{"compound": "O2 adsorbed on bare amorphous InGaZnO4", "system": "coverage 0.86 per nm², intact", "method": "ωB97M-V//r2SCAN+rVV10", "remark": "not checked against measurements; one small patch, and a learned potential made the glass", "adsorption energy (negative if bound) [eV]": -0.23}
{"compound": "amorphous SiO₂ with 4.1 OH/nm²", "system": "reaction OH* + AcOH → OAc* + H2O (AcOH = acetic acid), supercell area of 1.45 nm²", "method": "HSE06-D3(BJ)//r2SCAN+rVV10", "remark": "r2SCAN+rVV10 missed its lab check on barriers; one patch of a glass that a learned potential made; the slab has a lower form", "activation barrier (from the adsorbed state) [eV]": 1.16, "transition-state energy (relative to the separated reactants) [eV]": 0.04}
{"compound": "AlMeCl2 adsorbed on Ru(0001), with a quarter layer of O in hcp hollows (2×2)", "system": "associative (non-dissociative) adsorption at 0.99 nm⁻²", "method": "r2SCAN+rVV10", "remark": "not checked against measurements; counts from the monomer, though the vapour can be largely dimers", "adsorption energy (negative if bound) [eV]": -2.49}